First-principles data

Within PBEsol ΔSCF on r2SCAN+rVV10 geometries, a C atom (bonded to 2 C and N) of intact adsorbed aniline on bare zinc-blende ZnS(110) (at a coverage of 0.82/nm²) (remark: its lab check passed, but had no case like this) is found to have a binding energy Eb of the carbon 1s level with respect to the vacuum level of the surface without adsorbates (calibrated to one measured line) of 291.34 eV. A C atom (bonded to H and 2 C, and to Ir of the surface; one of 3 alike) of intact adsorbed HfCp(NMe2)3 on bare Ir(111) (coverage 0.98 per nm²) was studied in PBEsol ΔSCF on r2SCAN+rVV10 geometries (remark: its lab check passed, but had no case like this; partly dissociated, with a bond stretched by over 18%), where its EB(C 1s) (EF = 0, calibrated to one experimental line) equals 283.81 eV. A C atom (in C5H5Co; bonded to H, 2 C and Co; one of 5 alike) of the adsorbed product of the step O-H* + CoCp2 → O-Co(C5H5)* + CpH on hydroxylated α-Al2O3(0001) slab carrying 15.3 bridging OH groups per square nanometer of surface (at a coverage of 0.73/nm²) was studied in PBEsol ΔSCF on r2SCAN+rVV10 geometries (remark: its lab check passed, but had no case like this; the program warned about the relaxation's electronic state; the product may have lower forms), where its binding energy Eb of the carbon 1s level with respect to the vacuum level of the surface without adsorbates (calibrated to one measured line) equals 288.40 eV. Within PBEsol ΔSCF on r2SCAN+rVV10 geometries, a C atom (bonded to 3 H and N; one of 2 alike) of intact adsorbed SiMe3(NMe2) on clean Pt(111) surface (at a coverage of 0.94/nm²) (remark: its lab check passed, but had no case like this) is found to have an EB(C 1s) (EF = 0, calibrated to one experimental line) of 284.89 eV. A C atom (in C4H12NO3Si; bonded to 2 H, N and C; one of 2 alike) of the adsorbed product of the step O-SiH2(NEt2)* + O3 → O-SiH(NEt2)(OOOH)* (earlier: SiH2(NEt2)2 binds at O-H and loses NEt2 as HNEt2) on α-cristobalite SiO2(101) with 4.9 single silanols per nm² (coverage 0.61 per nm²) was studied in PBEsol ΔSCF on r2SCAN+rVV10 geometries (remark: its lab check passed, but had no case like this; the product may have lower forms), where its binding energy Eb of the carbon 1s level with respect to the vacuum level of the surface without adsorbates (calibrated to one measured line) equals 291.14 eV. A C atom (bonded to O and Co, and to N of the surface) of intact adsorbed CoCp(CO)2 on clean (10-10) surface of GaN (at a coverage of 1.01/nm²) was studied in HSE06 ΔSCF on r2SCAN+rVV10 geometries (remark: its lab check passed, but had no case like this; less sure, as electrons probably drifted into a level that the hole pulls down), where its binding energy Eb of the carbon 1s level with respect to the vacuum level of the surface without adsorbates (calibrated to one measured line) equals 292.14 eV. A C atom (bonded to 3 H and C; 5.1 Å above the adsorbate-free surface's top heavy atom; one of 3 alike) of intact adsorbed Mo(NtBu)2(NMe2)2 on O-precovered Ru(0001) (0.25 ML, hcp sites, 2×2) (at a coverage of 0.57/nm²) was studied in RPBE ΔSCF on r2SCAN+rVV10 geometries (remark: its lab check passed, but had no case like this; the hole is probably overscreened in this small cell; a charge-transfer final state, so the main line may lie higher), where its EB(C 1s) (EF = 0, calibrated to one experimental line) equals 285.39 eV. Within PBEsol ΔSCF on r2SCAN+rVV10 geometries, a C atom (bonded to 3 H and N; C-N 1.44 Å; one of 2 alike) of intact adsorbed Ti(NMe2)4 on adsorbate-free β-Si3N4(0001) (at a coverage of 0.67/nm²) (remark: its lab check passed, but had no case like this; the surface is metastable, as it has a lower form; at best metastable, as a reacted form is lower) is found to have a binding energy Eb of the carbon 1s level with respect to the vacuum level of the surface without adsorbates (calibrated to one measured line) of 292.53 eV.